Computed values

Q: What does r2SCAN+rVV10 give for Y4InAsTe2 [P2/m, monoclinic]?
A: The resistivity times mean free path along worst axis is 52.1 ×10⁻¹⁶ Ω m².

Q: What does r2SCAN meta-GGA give for intermetallic ScNi5Al7 [Imm2, orthorhombic] (remark: metallic, and in good metals electrons carry most of the heat)?
A: The bulk over shear modulus is 1.58, the longitudinal sound speed is 7.31 km/s, the transverse sound speed is 4.28 km/s, the mean sound speed is 4.75 km/s, the Debye temperature is 596 K and the minimum lattice thermal conductivity is 1.6 W/(m K).

Q: What does r2SCAN meta-GGA give for intermetallic Nb6RhIr [Pm-3, cubic]?
A: The electrons per atom (filled shells, Nb 4d) is 4.2, the band centre from the Fermi level (filled shells, Nb 4d) is -2.37 eV, the electrons per atom (filled shells, Rh 4d) is 8.1, the band centre from the Fermi level (filled shells, Rh 4d) is -3.26 eV, the electrons per atom (filled shells, Ir 5d) is 7.8 and the band centre from the Fermi level (filled shells, Ir 5d) is -3.58 eV.

Q: What does r2SCAN meta-GGA give for intermetallic HfPdAu2 [Pmmn, orthorhombic]?
A: The colour CIELAB (L*) is 73, the colour CIELAB (a*) is 2, the colour CIELAB (b*) is -1 and the colour CIELAB (C*) is 3.